DFT results

## monoclinic F₃N₃Os₂ [C2]
GGA-PBEsol results
mean distance from the Os site to its 5 nearest neighbours: 1.906 Å